Simulation summary

LaIr2Al2, (100) film, about 8 Å thick (on the ordered crystal's own axes), with In for the outermost Al by HISS -> work function 3.9 eV
Ru₂LaSiAs (#107), (100) face, 10.5 Å film by SG4 -> work function 4.0 eV
Al₄SrBaO₈ (#44), neutral Hᵢ, 28-atom cell by HSE06 hybrid DFT -> calculated widest gap near the Fermi level 4.512 eV, calculated gap between filled and empty levels 0.793 eV, net spin moment of the cell 1 μB, largest spin moment on one atom 0.107 μB
Al₂Ga₃P₃Sb₂ (#44), (100) face, 4.0 Å film by HISS (remark: doubtful: it includes the strain energy of another functional's geometry) -> surface energy 0.6 J/m²
CaBa₃Te₃Se (#38) by HSE06 hybrid DFT -> calculated band gap 2.3 eV
Hf₃Se (#63) by r2SCAN meta-GGA -> formation energy -0.6 eV per atom
TiMnGaC (P63mc), (10-10) surface, 12.8 Å film by r2SCAN meta-GGA -> net magnetic moment 0.7 μB per atom
B2 PdCu (Pm-3m), Hf substituting for Cu, 12.5% Hf by vdW-DF3-opt1 -> density of states within about 0.4 eV of the Fermi level 0.302 states/eV per atom
Zn₆S₅Te (#146) by DFT (PBEsol) -> calculated widest gap near the Fermi level 1.674 eV, calculated gap between filled and empty levels 1.674 eV
Ag₂SeO₄ (#70) by r2SCAN+D3(BJ) -> formation energy -0.5 eV per atom [observed: formation enthalpy = -420.5 kJ/mol (298 K)]
AlIn₂Sb₃ (#44), (010) face, 20.3 Å film by DFT (PBEsol) -> electron affinity 4.0 eV
K₂RbCl₃ (#71), (010) face, 9.5 Å film by r2SCAN meta-GGA -> mean distance to the nearest neighbour 3.166 Å, distance between the film's outermost nuclei 6.504 Å, shortest distance between two atoms 3.140 Å
NiCo (#12), (001) face, 7.5 Å film by r2SCAN meta-GGA (remark: doubtful: it includes the strain energy of another functional's geometry) -> surface energy 2.4 J/m²
Ge₂Si (#5), (001) face, 12.1 Å film, hydrogen-capped by HSE06 hybrid DFT -> distance between the film's outermost nuclei other than H 10.84 Å, shortest distance between two atoms other than H 2.336 Å
Mn₄VTi₃ (#123), neutral antisite vanadium on the Mn sublattice (8-fold site), 32-atom cell, from the pure elements by r2SCAN meta-GGA (remark: doubtful: the cells may be in different spin or electronic states, so their differences needn't come from the stated change) -> formation energy -1.1 eV
Pd₃Ge (#140), neutral v_Ge, 32-atom cell by MS0 -> density of states within about 0.4 eV of the Fermi level 0.599 states/eV per atom
Zr₃N₂ (#71), (100) face, 9.8 Å film by r2SCAN+SOC -> surface energy 2.6 J/m²
InCa₃N₃ (#63) by SevenNet-l3i5 (machine-learned potential) -> volume 17 Å³ per atom
fergusonite YNbO4 (C2/c), Br substituting for O (4-fold site), 1 in 16 by r2SCAN meta-GGA -> lattice constant a 7.251 Å, lattice constant b 11.14 Å, lattice constant c 5.215 Å, mean distance from the doped site to its nearest neighbour 2.685 Å, change in volume per atom 6.809 %
Co₂Ir₃NiW₂ (#6) by r2SCAN meta-GGA (remark: doubtful: the cells may be in different spin or electronic states, so their differences needn't come from the stated change) -> formation energy -0.1 eV per atom
MnKCl₃ (#127) by PET-OMat-S (machine-learned potential) (remark: not the ground state; without LO-TO splitting) -> highest zone-center phonon frequency 252 cm⁻¹
TaNb3C2N2 (P-6m2), (11-20) surface, 7.5 Å film by optB88-vdW -> density of states within about 0.2 eV of the Fermi level 0.663 states/eV per atom
FeCo5Zn2 (I4/mmm), (100) surface, 3.9 Å film by DFT (PBEsol) -> net magnetic moment 1.4 μB per atom
NiPdPtFe (#160), (112̄0) face, 6.7 Å film by DFT (PBEsol) -> mean distance to the nearest neighbour 2.507 Å, distance between the film's outermost nuclei 5.334 Å, shortest distance between two atoms 2.376 Å